{"formula": "Ti3TaGa2C2", "sg": "P3m1", "xc": "r²SCAN", "average DOS within approximately ±0.4 eV of the Fermi level [states/eV per atom]": 0.337}
{"formula": "orthorhombic Pd2PtHf", "sg": "Cmcm", "case": "V_Pd^× defect, 32-atom cell, from the pure elements", "xc": "HSE", "remark": "doubtful: it includes the strain energy of another functional's geometry", "formation energy [eV]": 2.3}
{"formula": "rhombohedral Al2Nb2Ti3 (0001)", "sg": "R-3m", "case": "13.3 Å film", "xc": "r²SCAN+rVV10", "remark": "doubtful: it includes the strain energy of another functional's geometry", "specific surface energy [J m⁻²]": 2.7}
{"formula": "orthorhombic ZnSiN2", "case": "Ta_Zn defect, 1 in 8", "xc": "SevenNet-0 (machine-learned potential)", "substitutional energy [eV]": 2.8}